Simulation summary

## Mo at the Σ9 symmetric tilt grain boundary with [1-10] tilt axis and (114) habit plane in fcc Ir, solute swapped for an Ir atom 0.9 Å from the plane of the boundary, one per 1.25 nm² of boundary area
r2SCAN results
remark: this method missed its lab check
segregation energy from a substitutional site in bulk Ir (negative if bound): -0.34 eV

## α-aluminium oxide in R-3c, tantalum on the aluminum site, charge -1, spin 3/2, about C3 symmetry, nucleus: Al with 6 O at 1.79 to 2.01 Å, 3.24 Å from the atom with the most spin, mean of 3 alike
r2SCAN on HSE06 geometries results
remark: the isotropic part lacks core polarization
isotropic ²⁷Al hyperfine coupling a: 4.70 MHz
axial ²⁷Al hyperfine coupling b (A∥ = a + 2b): 0.45 MHz

## one Cd atom on free-standing monolayer 1T-PtS2 with two S vacancies, one in each face and as close as they can be
rev-vdW-DF2 on r2SCAN+rVV10 geometries results
remark: not checked against measurements; the empty opening is metastable; assumes that the spin changes freely
barrier to pass through the sheet from where it lands: 1.19 eV
barrier to pass through the sheet from its deepest site: 1.35 eV

## (0001) face of beta-Si3N4 carrying 6.0 NH2 sites and 6.0 NH sites per nm², band of the bend of NH bonded to two Si (2 modes per cell) at the reacting site before the step N-H* + SiHCl3 → N-SiHCl2* + HCl, in-plane cell area of 1.5 nm²
rev-vdW-DF2 results
remark: not checked against measurements
infrared intensity (per cell, field normal to the surface): 18 km/mol

## Ga vacancy near the Al2O3/Ga-terminated GaAs(001) interface, 3.2 Å deep in GaAs, measured from interface 1 (upper cation-terminated (001) face of GaAs against Al2O3), 4 As neighbours
TASK results
remark: one site in one model; a metastable level in HSE06; includes a wider rearrangement of the stack; the defect moves or rebonds away from this site; not converged with the cell's size; the same calculation in HSE06 missed its lab check
transition level above valence band of GaAs (+3/+2): 0.22 eV
transition level above valence band of GaAs (+1/0): 1.14 eV

## tantalum mononitride in P-62m, Y solute, element-rich limits at μi = μi(pure element) or where a vacancy formation energy reaches zero, other compounds neglected
r2SCAN results
remark: this method missed its lab check; may not be converged with the cell's size; this route is in doubt
equilibrium activation energy of diffusion by Ta vacancies, from its most stable site (Ta-rich): 6.73 eV
equilibrium activation energy of diffusion by Ta vacancies, from its most stable site (N-rich): 4.03 eV

## Ir grain-boundary diffusion in fcc Rh along the Σ5 (210)[001] symmetric tilt boundary
RPBE results
remark: the same calculation in r2SCAN missed its lab check
activation energy including any defect formation (along [001]): 2.01 eV
activation energy including any defect formation (along [1-20]): 2.28 eV

## thermal-mode ALD of Ni2Al3, step 1 NiCl2, step 2 Al(CH3)3, on the Al-terminated Ni2Al3(10-11) growth surface, doses: 10 Pa for 2 s then 100 Pa for 10 s, with 5 s purges
a mean-field microkinetic model on rev-vdW-DF2 (worse than guessing on published processes) results
remark: this model missed its lab check; growth may be false or begin too cold, as the functionals may put it too far downhill; growth from the precursor alone may be false; saturation is unsure, as dense layers rebuild the surface; no growth of Ni2Al3, with solid C favoured; growth may be false, as a reactant would probably just condense
net Al growth per cycle (200 °C): 0.00 atoms/nm²
net Ni growth per cycle (200 °C): 0.00 atoms/nm²